{"compound": "VMoB3", "space_group": "Amm2", "system": "39% unlike-species pairs, Amm2 ordering", "method": "HSE12s", "calculated band-gap energy [eV]": 0.00}
{"compound": "Ni2In-type SrF2", "space_group": "P63/mmc", "system": "at 3 GPa", "method": "B3LYP", "calculated minimum vertical band gap [eV]": 8.710, "median energy of optical transitions [eV]": 16.33}